DFT results

* amorphous oxide with a metal composition of In:Ga:Zn = 2:1:1, O atom (bonded to 3 In and 1 Ga; 3.03 Å from the defect) at an O vacancy (charge 0; the missing O was bonded to 2 In and 1 Ga; nearest metals Ga at 1.6 Å, In at 1.7 Å, In at 2.2 Å, Zn at 3.8 Å and In at 3.9 Å): LAK on r2SCAN geometries (remark: such values missed their lab check; a learned potential made the glass) C_Q(¹⁷O) -3.33 MHz
* amorphous InGaZnO₄ quenched at 3 K/ps, O atom (bonded to 3 In and 1 Ga at 1.88 to 2.31 Å), non-defective cell, melt-quench realization 2: r2SCAN with semicore states (remark: such values missed their lab check; a learned potential made the glass) C_Q(¹⁷O) -2.92 MHz
* amorphous oxide with a metal composition of In:Ga:Zn = 4:1:1, O atom (bonded to 3 In; 3.25 Å from the defect) at an O vacancy (charge +2; the missing O was bonded to 1 In, 1 Ga and 2 Zn; nearest metals In at 2.3 Å, Zn at 2.4 Å, Zn at 2.5 Å, Ga at 3.1 Å and Zn at 3.2 Å): r2SCAN (remark: such values missed their lab check; a learned potential made the glass; includes a lasting rearrangement of the glass) C_Q(¹⁷O) 5.71 MHz, asymmetry parameter η of the electric field gradient tensor 0.46
* amorphous Ga2O3, O atom (bonded to 3 Ga; 3.83 Å from the defect) at interstitial H (charge -1; as H on metal; nearest metals Ga at 1.6 Å, Ga at 2.0 Å, Ga at 2.7 Å, Ga at 2.8 Å and Ga at 3.2 Å): r2SCAN (remark: such values missed their lab check; a learned potential made the glass; usually not the lowest form at this charge) C_Q(¹⁷O) 5.60 MHz, asymmetry parameter η of the electric field gradient tensor 0.44
* a-In-Zn-O (cation ratio In:Zn = 1:1), O atom (neighbours Zn at 2.06 Å (which has 4 O), In at 2.11 Å (5 O), In at 2.13 Å (5 O), In at 2.15 Å (6 O); 2.65 Å from the defect) at an O vacancy holding one H (charge +1; as H on metal; the missing O was bonded to 3 In and 1 Zn; nearest metals Zn at 2.0 Å, In at 2.2 Å, In at 2.2 Å, In at 2.7 Å and Zn at 3.3 Å): r2SCAN (remark: such values missed their lab check; a learned potential made the glass; the sign means little, as η is near 1) C_Q(¹⁷O) 2.65 MHz, asymmetry parameter η of the electric field gradient tensor 0.95
* amorphous oxide with a metal composition of In:Ga:Zn = 3:1:2, O atom (bonded to 2 In, 1 Ga and 1 Zn; 3.39 Å from the defect) at an O vacancy (charge +2; the missing O was bonded to 2 In and 1 Ga; nearest metals Ga at 2.4 Å, In at 2.6 Å, Ga at 3.2 Å, In at 3.3 Å and Zn at 3.4 Å): LAK on r2SCAN geometries (remark: such values missed their lab check; a learned potential made the glass) C_Q(¹⁷O) -1.49 MHz
* amorphous oxide with a metal composition of In:Ga:Zn = 1:3:6, O atom (bonded to 1 In, 2 Ga and 1 Zn; 2.99 Å from the defect) at an O vacancy holding one H (charge -1; as H on metal; the missing O was bonded to 1 Ga and 2 Zn; nearest metals Ga at 1.5 Å, Zn at 1.7 Å, Zn at 1.8 Å, Zn at 2.7 Å and Ga at 3.3 Å): r2SCAN (remark: such values missed their lab check; a learned potential made the glass; metals trap two of the electrons, and in HSE06 such forms are almost never as stable as charge +1) C_Q(¹⁷O) 3.71 MHz, asymmetry parameter η of the electric field gradient tensor 0.66
* amorphous oxide with a metal composition of In:Ga:Zn = 3:1:1, O atom (bonded to 3 In and 1 Ga at 1.81 to 2.29 Å), non-defective cell, melt-quench realization 2: LAK on r2SCAN geometries (remark: such values missed their lab check; a learned potential made the glass) C_Q(¹⁷O) -3.07 MHz
* amorphous In-Ga-Zn oxide (In:Ga:Zn = 4:2:3), O atom (bonded to 4 Zn; 2.77 Å from the defect) at interstitial H (charge -1; as H on metal; nearest metals Zn at 1.8 Å, In at 1.9 Å, Zn at 3.0 Å, Zn at 3.1 Å and In at 3.2 Å): LAK on r2SCAN geometries (remark: such values missed their lab check; a learned potential made the glass; usually not the lowest form at this charge) C_Q(¹⁷O) 2.48 MHz
* a-In-Ga-O (cation ratio In:Ga = 1:5), O atom (bonded to 1 In and 2 Ga; to 2 In and 2 Ga without the defect; 3.48 Å from the defect) at an O vacancy holding two H (charge +2; as one H on metal and a hydroxyl; the missing O was bonded to 1 In and 3 Ga; nearest metals Ga at 1.9 Å, Ga at 2.2 Å, Ga at 2.3 Å, In at 2.5 Å and Ga at 3.6 Å): LAK on r2SCAN geometries (remark: such values missed their lab check; a learned potential made the glass) C_Q(¹⁷O) 4.92 MHz
* amorphous oxide with a metal composition of In:Ga:Zn = 1:1:4, O atom (bonded to 2 In and 2 Zn; 3.09 Å from the defect) at interstitial H (charge -1; as a hydroxyl; nearest metals Zn at 2.3 Å, In at 2.6 Å, Ga at 2.7 Å, In at 2.8 Å and Ga at 2.8 Å): HSE06 on r2SCAN geometries (remark: such values missed their lab check; a learned potential made the glass; it may ionize in a larger cell; metals trap two of the electrons, and in HSE06 such forms are almost never as stable as charge +1) C_Q(¹⁷O) 2.38 MHz
* amorphous Ga-Zn oxide (Ga:Zn = 1:2), O atom (neighbours Zn at 1.90 Å (which has 4 O), Zn at 1.91 Å (3 O), Zn at 1.93 Å (4 O); 2.94 Å from the defect) at an O vacancy holding two H (charge 0; as two H on metals; the missing O was bonded to 1 Ga and 3 Zn; nearest metals Zn at 1.6 Å, Ga at 1.9 Å, Zn at 1.9 Å, Zn at 3.0 Å and Zn at 3.2 Å): r2SCAN (remark: such values missed their lab check; a learned potential made the glass) C_Q(¹⁷O) 4.77 MHz, asymmetry parameter η of the electric field gradient tensor 0.50